Calculated properties

HSE06 gives hexagonal Mo$_{2}$YB$_{6}$ (P6/mmm, #191) (remark: doubtful: it includes the strain energy of another functional's geometry) a heat of formation of -0.4 eV/atom.
vdW-DF-cx gives monoclinic TiTaHfSi$_{6}$ (P2, #3) (remark: doubtful: it includes the strain energy of another functional's geometry) a heat of formation of -0.6 eV/atom.
HSE06+D3(BJ) predicts that trigonal Bi$_{3}$SbTe$_{4}$I$_{4}$ (P3m1, #156) has a heat of formation of -0.5 eV/atom.
PBEsol gives hexagonal ZnNiBa$_{2}$As$_{2}$ (P-6m2, #187) a heat of formation of -0.7 eV/atom.
r2SCAN predicts that Rb2ScCl5 (P4/mmm) has a heat of formation of -2.4 eV/atom.
r²SCAN+SOC predicts that cubic Zn$_{3}$GeN (Pm-3m, #221) has a heat of formation of 0.4 eV/atom.
optB86b-vdW gives Pb2SeTe (C2/m) (remark: doubtful: it includes the strain energy of another functional's geometry) a heat of formation of -0.5 eV/atom.
PBEsol gives BaLaNiO4 (I4mm) a heat of formation of -2.4 eV/atom.
r2SCAN gives triclinic SnMnF$_{6}$ (P-1, #2) a heat of formation of -2.8 eV/atom.
PBEsol predicts that monoclinic ordered Sc$_{0.5}$In$_{0.25}$Al$_{0.25}$N (Cm, #8) has a heat of formation of -1.3 eV/atom.
vdW-DF-cx gives hexagonal Zn$_{3}$CuY$_{3}$Si$_{2}$ (P-62m, #189) (remark: doubtful: it includes the strain energy of another functional's geometry) a heat of formation of -0.6 eV/atom.
HSE06 predicts that tetragonal PtCaSr$_{2}$Ba (P4/mmm, #123) (remark: doubtful: it includes the strain energy of another functional's geometry) has a heat of formation of -0.4 eV/atom.
MS2 predicts that cubic CaBa$_{2}$SeO$_{6}$ (Fm-3m, #225) has a heat of formation of -2.4 eV/atom.
r²SCAN+SOC predicts that orthorhombic Cd$_{6}$PtPdSr$_{2}$ (Amm2, #38) (remark: doubtful: it includes the strain energy of another functional's geometry) has a heat of formation of -0.4 eV/atom.
TM predicts that trigonal GeAl$_{2}$ZrO$_{6}$ (P-3m1, #164) has a heat of formation of -2.5 eV/atom.
r2SCAN predicts that tetragonal W$_{3}$Ta (P4/mmm, #123) has a heat of formation of -0.1 eV/atom.
AM05 gives tetragonal Ga$_{2}$S$_{2}$Te (I4$_{1}$md, #109) a heat of formation of -0.6 eV/atom.
rSCAN gives AgCuF6 (R-3) (remark: doubtful: it includes the strain energy of another functional's geometry) a heat of formation of -1.3 eV/atom.
LDA predicts that rhombohedral Pb$_{2}$TlCsCl$_{6}$ (R3, #146) (remark: doubtful: it relaxed to a cell whose proportions differ from the given one's by over 8%) has a heat of formation of -1.6 eV/atom.
PET-OMAD-S (machine-learned potential) gives hexagonal In$_{3}$Rh$_{2}$La$_{3}$ (P-62m, #189) a heat of formation of -0.7 eV/atom.
AM05 gives tetragonal ordered Hg$_{0.2}$Mg$_{0.8}$S (I-4m2, #119) a heat of formation of -1.1 eV/atom.
r2SCAN gives monoclinic Fe$_{3}$Co$_{2}$ (C2/m, #12) a heat of formation of -0.1 eV/atom.
r2SCAN predicts that MAX-phase niobium germanium carbide has a heat of formation of -0.6 eV/atom.
HSE06 gives monoclinic ordered K$_{0.5}$Na$_{1.5}$CuAs (Pm, #6) a heat of formation of -0.4 eV/atom.